{"formula": "Ru (0001), bare", "case": "TiBr4 adsorbed on a full inhibitor layer of aniline (bound by aniline → C6H6N* + ½ H2; 1.9 per nm²), less one molecule per cell,, 1.57 nm² supercell", "xc": "transition-state theory on r2SCAN+rVV10", "remark": "not checked against measurements; a better pose may have been missed; with estimated vibrations", "molecular desorption activation energy from the local Arrhenius slope at 400 °C [eV]": 1.32, "log10 of the pre-exponential factor for molecular desorption in s⁻¹ at 400 °C": 17.5, "log10 of the rate coefficient for molecular desorption in s⁻¹ at 250 °C": 4.8, "log10 of the rate coefficient for molecular desorption in s⁻¹ at 400 °C": 7.6, "log10 of the rate coefficient for molecular desorption in s⁻¹ at 550 °C": 9.4}
{"formula": "clean (100) surface of TiN", "case": "Mo(CO)6 adsorbed on a full inhibitor layer of trichloro(propyl)silane (bound by Si(nPr)Cl3 → SiC3H7Cl2* + Cl*; 1.7 per nm²), less one molecule per cell,, 1.78 nm² supercell", "xc": "transition-state theory on r2SCAN+rVV10", "remark": "not checked against measurements; its electronic state is in doubt; with estimated vibrations", "molecular desorption activation energy from the local Arrhenius slope at 250 °C [eV]": 1.31, "log10 of the pre-exponential factor for molecular desorption in s⁻¹ at 250 °C": 18.9, "log10 of the rate coefficient for molecular desorption in s⁻¹ at 150 °C": 3.3, "log10 of the rate coefficient for molecular desorption in s⁻¹ at 250 °C": 6.3, "log10 of the rate coefficient for molecular desorption in s⁻¹ at 350 °C": 8.3}